Calculations on interstitial Ir in diamond cubic Si (Fd-3m) (charge 0, spin 1/2, about Cs symmetry, nucleus: Si with 4 Si at 2.33 to 2.37 Å, 2.33 Å from the atom with the most spin) with HSE06 (remark: the isotropic part lacks core polarization) yield an A_iso(²⁹Si) of 9.89 MHz and an anisotropic HF interaction constant b for ²⁹Si (defined by A∥ = a + 2b) of 0.50 MHz.